| Crystal | Symmetry | Case | Theory | Remark | Result |
|---|---|---|---|---|---|
| α-gallium oxide | R-3c, rhombohedral | Ta_i | r2SCAN with HSE06 band edges + a hydrogenic model with r2SCAN's band mass | a lower state may be missing; spin-orbit coupling matters here, and is left out; less sure for a partly filled d or f shell; the host's gap may be too narrow | transition level above valence band (+2/+1) 4.57 eV; transition level below conduction band (+2/+1) 0.07 eV; transition level above valence band (+1/0) 4.62 eV; transition level below conduction band (+1/0) 0.02 eV |
| zinc blende ZnTe | - | C_Zn | HSE06 | spin-orbit coupling matters here, and is left out | transition level above valence band (-2/-3) 1.75 eV; transition level below conduction band (-2/-3) 0.57 eV |
| YAG garnet | - | N_i | r2SCAN with HSE06 band edges | a lower state may be missing; the host's gap may be too narrow | transition level above valence band (0/-1) 3.41 eV; transition level below conduction band (0/-1) 2.84 eV; transition level above valence band (-1/-3) 4.64 eV; transition level below conduction band (-1/-3) 1.61 eV |
| arsenic triselenide (As2Se3) | C2/m, monoclinic | W_As, on the 4i site with 6 Se neighbours at a mean 2.68 Å | r2SCAN+rVV10 with HSE06 band edges | spin-orbit coupling matters here, and is left out; less sure for a partly filled d or f shell; a charge may not be stable; this method missed its lab check | transition level above valence band (-3/-4) 0.99 eV; transition level below conduction band (-3/-4) 0.07 eV |
| IGZO (InGaZnO4) | P2/m, monoclinic | Sb_Ga, with its cations ordered, net spin 0 μB at charge +2 and 1 μB at charge +1 | HSE06 | one charge is never the lowest (negative U) | transition level above valence band (+2/+1) 2.71 eV; transition level below conduction band (+2/+1) 0.31 eV |
| polar orthorhombic hafnium oxide | Pca2_1, orthorhombic | Y_Hf, net spin 2 μB at charge +1 and 1 μB at charge 0 | DD-r2SCAN | the same atoms are lower as another defect; the host itself traps this carrier about as well | transition level above valence band (+1/0) 0.86 eV; transition level below conduction band (+1/0) 6.02 eV |
| substitutional Sb on the B site (Sb_B) in freestanding monolayer h-BN | - | - | r2SCAN+rVV10 + SOC | such values missed their lab check | transition level above valence band (0/-1) 4.94 eV; transition level relative to the vacuum level (0/-1) -1.10 eV |
| magnesium aluminate spinel | Fd-3m, cubic | As_Al | r2SCAN with HSE06 band edges | an unsure finite-size correction; a charge may not be stable; the host's gap may be too narrow | transition level above valence band (-2/-3) 6.71 eV; transition level below conduction band (-2/-3) 0.47 eV; transition level above valence band (-3/-4) 6.86 eV; transition level below conduction band (-3/-4) 0.32 eV |
| β-silicon nitride | - | V_N-V_Si associate, on the N site with 3 Si neighbours at a mean 1.73 Å, net spin 0 μB at charge -1 and 1 μB at charge -2, in a metastable form at charge -1 | HSE06 | a lower electronic state was found; one charge is never the lowest (negative U) | transition level above valence band (-1/-2) 0.71 eV; transition level below conduction band (-1/-2) 5.06 eV |
| corundum (alumina) | - | V_O, net spin 0 μB at charge +2 and 1 μB at charge +1 | HSE06 | - | transition level above valence band (+2/+1) 3.48 eV; transition level below conduction band (+2/+1) 4.63 eV |
| vacant Te site in free-standing monolayer 2H-MoTe2 | - | - | r2SCAN+rVV10 | the carrier is lower when delocalised; such values missed their lab check | transition level above valence band (+1/0) -0.56 eV; transition level below conduction band (+1/0) 1.73 eV; transition level relative to the vacuum level (+1/0) -5.63 eV |
| α-gallium nitride | - | Ir_Ga, net spin 1 μB at charge +1 and 2 μB at charge 0 | HSE06 | - | transition level above valence band (+1/0) 1.92 eV; transition level below conduction band (+1/0) 1.29 eV |